PBE0-D3(BJ)//ωB97X-D3(BJ) run on gas-phase dissociation ScCl2(NMe2) → ScCl2 + NMe2 (remark: not checked against measurements) finished: bond strength (BDE, 0 K) = 3.88 eV